DFT results

Crystal & Symmetry & System & Functional & Remark & Result & measured \\
\hline
ordered MgS0.5Te0.5 & P3m1 & - & PET-OMAD-S (machine-learned potential) & - & average lattice thermal conductivity at 300 K 7.905 W/mK; phonon thermal conductivity perpendicular to the c-axis at 300 K 8.631 W/mK; κL along the c axis at 300 K 6.452 W/mK; mean phonon thermal conductivity κph at 300 K, excluding phonon-isotope scattering 8.190 W/mK & - \\
ordered Mg0.8Hg0.2S0.2Te0.8 & R3m & - & GGA-PBEsol & - & computed Eg (direct) 0.690 eV & - \\
Al2In4NP5 & Pm & - & GGA-PBEsol & - & lowest optical-branch frequency at the BZ center (negative for an imaginary mode) 49.72 1/cm & - \\
Li4HCl2Br & P2/m & - & GGA-PBEsol & doubtful & harmonic average of the effective mass of holes over crystal directions 1.634 m0 & - \\
VNO & I4_1md & - & HSE & - & computed energy gap 1.28 eV & - \\
ordered GeSe0.5Te0.5 & R-3m & - & LDA & - & V/N 23.2 Å^3/atom & - \\
C2Si3 & R3m & - & SOGGA11 & - & N(E) within ~0.2 eV of EF 0.145 states/eV per atom & - \\
AlNaRbCsH6 & F-43m & -1% biaxial strain in the (001) plane & LDA & - & computed Eg (direct) 2.608 eV & - \\
platinum & - & - & PET-OMAD-S (machine-learned potential) & - & Hill-averaged shear modulus GH 39.67 GPa; modulus of elasticity (Hill average) 113.3 GPa; elastic stiffness constant C11 296.9 GPa; elastic stiffness constant C12 246.9 GPa; elastic stiffness constant C44 54.09 GPa; Poisson's ratio (Voigt–Reuss–Hill average) 0.428 & shear modulus = 64.1 GPa, Young's modulus = 168 GPa (isotropic), C11 = 346.7 GPa (cubic, single crystal), C12 = 250.7 GPa (fcc, 298 K), C44 = 76 GPa (fcc), Poisson's ratio = 0.377 (cast) \\
SnMg3SrN4 & Cm & +1.5% biaxial strain in the (001) plane & GGA-PBEsol & - & lowest optical-branch frequency at the BZ center (negative for an imaginary mode) 56.97 1/cm & - \\
GaAlO3 & R3m & at 1.5 GPa & r2SCAN+D3(BJ) & - & V/N 9.7 Å^3/atom & - \\
ordered PtI0.5Br1.5 & P1 & -3% biaxial strain in the (001) plane, other dimensions held & LAK & - & computed Eg (direct) 1.697 eV & - \\
AgLuSrSe3 & Cmcm & - & B1WC & - & computed Eg (direct) 2.508 eV & - \\
Hf2N2Te & Immm & - & WC & - & harmonic average of the effective mass of holes over crystal directions 0.648 m0 & - \\
ZnK2Cs2As2 & R-3m & on the lattice of Cs2K2ZnSb2 & HSE & - & lowest optical-branch frequency at the BZ center (negative for an imaginary mode) 31.73 1/cm & - \\
Al4P3As & P-4m2 & -1.6% uniaxial strain along [100] & PET-OMat-S (machine-learned potential) & - & V/N 21.3 Å^3/atom & - \\
SrCaOTe & P63mc & - & vdW-DF2 & - & Debye temperature (elastic) 230.4 K & - \\
hafnium monosulfide & I4_1md & -1% biaxial strain in the (001) plane & BEEF-vdW & - & lowest optical-branch frequency at the BZ center (negative for an imaginary mode) 122.9 1/cm & - \\
PdSrO3 & C2/m & - & LDA & doubtful: it includes the strain energy of another functional's geometry & ΔHf -1.74 eV/atom & - \\
LaAuTe & P4/nmm & - & r²SCAN & without LO-TO splitting & highest optical phonon frequency at Γ 126 1/cm & - \\
titanium orthosilicate & I-4 & - & MACE-MPA-0 (machine-learned potential) & - & ΔHf -3.05 eV/atom & - \\
silicon phosphide & R3m & - & r2SCAN+rVV10 & - & lowest optical-branch frequency at the BZ center (negative for an imaginary mode) 110.7 1/cm & - \\
InCu6Cd & P-6m2 & - & HSE & - & lowest optical-branch frequency at the BZ center (negative for an imaginary mode) 69.14 1/cm & - \\
Li3TaS4 & P-43m & - & rSCAN & - & computed energy gap 3.53 eV & - \\